First-principles data

amorphous InGaZnO4, O atom (bonded to 2 Ga and 1 Zn; 2.77 Å from the defect) at an O vacancy (charge 0; the missing O was bonded to 3 In and 1 Ga; nearest metals In at 1.7 Å, In at 2.2 Å, Ga at 2.2 Å, In at 2.3 Å and Ga at 3.5 Å); r²SCAN (remark: such values missed their lab check; a learned potential made the glass; it may ionize in a larger cell); quadrupole coupling C_Q of ¹⁷O 4.59 MHz; field-gradient asymmetry η 0.55
alpha-quartz SiO2 (space group P3221), interstitial C, in its lowest form at each charge; HSE06 (remark: the supercell may bias an open shell's anisotropy; not checked against measurements); slope of the formation energy with tensile biaxial strain in the (001) plane (charge -1, Fermi level at the valence band top) -37 meV/%; slope of the formation energy with tensile strain under uniaxial stress along [100] (charge -1, Fermi level at the valence band top, minimum over orientations) -49 meV/%; slope of the formation energy with tensile strain under uniaxial stress along [100] (charge -1, Fermi level at the valence band top, maximum over orientations) 12 meV/%